Computed values

When the MgCl$_{2}$ (top)/ZrS$_{2}$ (bottom) bilayer with antiparallel alignment and AbC BaC stacking (stacking order: bottom → top, anions: uppercase, in-plane lattices: strained to match) is calculated with r2SCAN+rVV10 (remark: not checked against measurements), the total energy minus that of the AbC AcB-stacked structure is 7.11 meV per unit cell, the interlayer separation measured between the facing planes of atoms is 3.148 angstrom, the potential step (top vacuum minus bottom vacuum) is 72.6 mV, the frequency of the shearing vibration between rigid layers is 16.8 cm^-1, the interlayer breathing frequency ω$_{LB}$ in the rigid-layer model is 39.8 cm^-1 and the areal density of electrons transferred from the bottom to the top layer is -1.76 ×10¹² cm⁻².
We ran LDA on a bilayer of BiTeCl (Te-Bi-Cl from the bottom) midway between AbC AcB and AbC BaC stacking (stacking written from the bottom layer up, anion sites capitalized) (remark: not checked against measurements) and found that its total energy minus that of the AbC AcB-stacked structure is 16.07 meV per unit cell, its interlayer separation measured between the facing planes of atoms is 3.003 angstrom and its potential step (top vacuum minus bottom vacuum) is -1692.4 mV.
When bilayer CaI$_{2}$ in the antiparallel AbC CbA configuration (stacking written from the bottom layer up, anion sites capitalized) is calculated with rev-vdW-DF2 (remark: not checked against measurements; sensitive to the choice of valence shells), the total energy minus that of the AbC AcB-stacked structure is 72.03 meV per unit cell and the interlayer separation measured between the facing planes of atoms is 4.163 angstrom.
When an antiparallel bilayer of CdI2-type ZnBr2 midway between AbC AcB and AbC BaC stacking (stacking written from the bottom layer up, anion sites capitalized) is calculated with HSE06-D3(BJ) on r2SCAN+rVV10 geometries (remark: not checked against measurements; sensitive to the layer spacing, which this method didn't relax), the total energy minus that of the AbC AcB-stacked structure is 12.83 meV per unit cell.
We ran r2SCAN+rVV10 on an antiparallel bilayer of CdI2-type PbCl2 with its upper layer shifted 5/12 of the cell's long diagonal from AbC CbA stacking (sites lettered from the bottom, anions in capitals, AbC AcB is at 1/3) (remark: not checked against measurements) and found that its total energy minus that of the AbC AcB-stacked structure is 17.38 meV per unit cell, its interlayer separation measured between the facing planes of atoms is 2.812 angstrom and its potential step (top vacuum minus bottom vacuum) is -58.6 mV.
When a ZrSSe (S-Zr-Se from the bottom) on HfSe$_{2}$ bilayer midway between AbC AcB and AbC BaC stacking (stacking order: bottom → top, anions: uppercase, in-plane lattices: strained to match) is calculated with r2SCAN+rVV10 (remark: not checked against measurements), the total energy minus that of the AbC AcB-stacked structure is 11.06 meV per unit cell, the interlayer separation measured between the facing planes of atoms is 3.216 angstrom and the potential step (top vacuum minus bottom vacuum) is -88.6 mV.
We ran HSE06-D3(BJ) on r2SCAN+rVV10 geometries on a bilayer of PtSSe (Se-Pt-S from the bottom) on PtSSe (S-Pt-Se from the bottom) in AbC CbA stacking (sites lettered from the bottom, anions in capitals) (remark: not checked against measurements; sensitive to the layer spacing, which this method didn't relax) and found that its total energy minus that of the AbC AcB-stacked structure is 177.38 meV per unit cell.
We ran rev-vdW-DF2 on monolayer SnSSe on monolayer HfSe$_{2}$, S-Sn-Se from the bottom, in AbC CbA stacking (stacking order: bottom → top, anions: uppercase, in-plane lattices: strained to match) (remark: not checked against measurements; rough, as the gap is nearly or fully closed; sensitive to the choice of valence shells) and found that its total energy minus that of the AbC AcB-stacked structure is 80.62 meV per unit cell and its interlayer separation measured between the facing planes of atoms is 3.630 angstrom.
We ran LDA on a bilayer of PtSSe (Se-Pt-S from the bottom) on PtSe2 in AbC BaC stacking (sites lettered from the bottom, anions in capitals, strained to a common lattice) (remark: not checked against measurements) and found that its total energy minus that of the AbC AcB-stacked structure is -3.12 meV per unit cell, its interlayer separation measured between the facing planes of atoms is 2.699 angstrom, its potential step (top vacuum minus bottom vacuum) is -764.6 mV, its frequency of the shearing vibration between rigid layers is 21.1 cm^-1 and its interlayer breathing frequency ω$_{LB}$ in the rigid-layer model is 31.1 cm^-1.
When a bilayer of HfSSe (S-Hf-Se from the bottom) midway between AbC AcB and AbC BaC stacking (stacking written from the bottom layer up, anion sites capitalized) is calculated with HSE06-D3(BJ) on r2SCAN+rVV10 geometries (remark: not checked against measurements; sensitive to the layer spacing, which this method didn't relax), the total energy minus that of the AbC AcB-stacked structure is 18.79 meV per unit cell.
We ran optB86b-vdW on a van der Waals heterobilayer of ZnCl$_{2}$ (CdI$_{2}$ structure) on HfS$_{2}$, antiparallel, in AbC BaC stacking (stacking order: bottom → top, anions: uppercase, in-plane lattices: strained to match) (remark: not checked against measurements) and found that its total energy minus that of the AbC AcB-stacked structure is 7.74 meV per unit cell, its interlayer separation measured between the facing planes of atoms is 3.094 angstrom, its potential step (top vacuum minus bottom vacuum) is 49.4 mV, its frequency of the shearing vibration between rigid layers is 14.0 cm^-1 and its interlayer breathing frequency ω$_{LB}$ in the rigid-layer model is 33.9 cm^-1.
When a bilayer of PtSSe (Se-Pt-S from the bottom) on ZrS2 midway between AbC AcB and AbC BaC stacking (sites lettered from the bottom, anions in capitals, strained to a common lattice) is calculated with r2SCAN+rVV10 (remark: not checked against measurements), the total energy minus that of the AbC AcB-stacked structure is 21.80 meV per unit cell, the interlayer separation measured between the facing planes of atoms is 3.206 angstrom and the potential step (top vacuum minus bottom vacuum) is -696.5 mV.
We ran r2SCAN+rVV10 on monolayer HfSSe on monolayer HfS$_{2}$, S-Hf-Se from the bottom, in AbC CbA stacking (stacking order: bottom → top, anions: uppercase, in-plane lattices: strained to match) (remark: not checked against measurements) and found that its total energy minus that of the AbC AcB-stacked structure is 61.89 meV per unit cell, its interlayer separation measured between the facing planes of atoms is 3.593 angstrom and its potential step (top vacuum minus bottom vacuum) is -37.1 mV.
When an antiparallel bilayer of CdI2-type ZnBr2 on ZrSe2 midway between AbC AcB and AbC BaC stacking (sites lettered from the bottom, anions in capitals, strained to a common lattice) is calculated with HSE06-D3(BJ) on r2SCAN+rVV10 geometries (remark: not checked against measurements; sensitive to the layer spacing, which this method didn't relax), the total energy minus that of the AbC AcB-stacked structure is 23.63 meV per unit cell.
We ran LDA on a two-layer stack of MgCl$_{2}$ atop HfS$_{2}$ in the antiparallel registry lying halfway between AbC AcB and AbC BaC (stacking order: bottom → top, anions: uppercase, in-plane lattices: strained to match) (remark: not checked against measurements) and found that its total energy minus that of the AbC AcB-stacked structure is 14.96 meV per unit cell, its interlayer separation measured between the facing planes of atoms is 3.068 angstrom and its potential step (top vacuum minus bottom vacuum) is 107.3 mV.